Computed values

* amorphous Ga₂O₃ (a-Ga₂O₃), O atom (bonded to 3 Ga; 3.23 Å from the defect) at an O vacancy (charge +2; the missing O was bonded to 3 Ga; nearest metals Ga at 1.9 Å, Ga at 1.9 Å, Ga at 2.0 Å, Ga at 3.1 Å and Ga at 3.2 Å): LAK on r2SCAN geometries (remark: such values missed their lab check; a learned potential made the glass) ¹⁷O quadrupolar coupling constant C_Q 5.33 MHz
* amorphous mixed oxide of indium, gallium and zinc in the atomic proportions 2:1:3, O atom (bonded to 2 In and 2 Zn; 3.20 Å from the defect) at an O vacancy with one H 3.6 Å away (charge -1; as H on metal; the missing O was bonded to 1 In, 2 Ga and 1 Zn; the metals nearest to the vacant site are Ga at 1.3 Å, In at 1.7 Å, Zn at 2.7 Å, Ga at 3.1 Å and Zn at 3.3 Å): LAK on r2SCAN geometries (remark: such values missed their lab check; a learned potential made the glass; metals trap two of the electrons, and in HSE06 such forms are almost never as stable as charge +1) ¹⁷O quadrupolar coupling constant C_Q 2.83 MHz